Simulation summary

crystalline iridium electrode on a-HfO₂, with 7 O/nm² at the interface; DFT-r2SCAN (remark: a learned potential made the glass); workfunction of the detached gate metal 6.470 eV; unrelaxed work of separation 1.461 J m-2
crystalline titanium carbide electrode on a-ZrO₂; DFT-r2SCAN (remark: a learned potential made the glass); workfunction of the detached gate metal 4.322 eV; unrelaxed work of separation 1.879 J m-2
largely disordered Lu₃Nb electrode on a-Al₂O₃, with 7 O/nm² at the interface; DFT-r2SCAN (remark: a learned potential made the glass); workfunction of the detached gate metal 3.183 eV
crystalline Ti3NbC4 on amorphous Al2O3; DFT-r2SCAN (remark: a learned potential made the glass); workfunction of the detached gate metal 3.935 eV; unrelaxed work of separation 1.183 J m-2